| formula | space group | case | functional | remark | result |
|---|---|---|---|---|---|
| interstitial Ni in amorphous Ta3N5 | - | charge state +1, averaged over the lowest-energy site in each cell | DFT (r2SCAN) | this method missed its lab check; a learned potential made the glass | dNN of Ni 1.98 angstrom |
| single interstitial Ni atom in a-SiOCN:H with 11% H | - | charge state +1, averaged over the lowest-energy site in each cell | DFT (r2SCAN) | this method missed its lab check; the glass is a bond-switching model | dNN of Ni 1.99 angstrom |
| Ge | Fd-3m | interstitial Ni at the 90° Shockley partial, Burgers vector 1/6⟨112⟩, line along ⟨110⟩, glide plane (111), core structure: glide set, with the double-period reconstruction, one defect per 16.1 Å of line | DFT (r2SCAN) | - | nearest-neighbor distance of Ni at the dislocation core, charge state 0 2.26 angstrom; net atomic charge of Ni at the dislocation core from Löwdin population analysis, charge state 0 0.52 e; distance from the dislocation core center to the most stable site, q = 0 1.7 angstrom; excess Voronoi volume, in the undecorated dislocation core, of the lowest-energy site for defect charge 0 4.2 % |
| gallium(III) nitride | No. 186 | interstitial Ni at the threading edge (a-type) dislocation, Burgers vector 1/3⟨11-20⟩, line along [0001], glide plane (1-100), core structure: 5/7 ring, one defect per 10.4 Å of line | DFT (r2SCAN) | an electronic state is unsure | d_min(Ni–X) in bulk, X = any neighboring atom, charge state +1 1.84 angstrom; Löwdin charge of Ni in the bulk, charge state +1 0.88 e; Hirshfeld magnetic moment of Ni in the bulk in charge state +1 0.73 μ_B |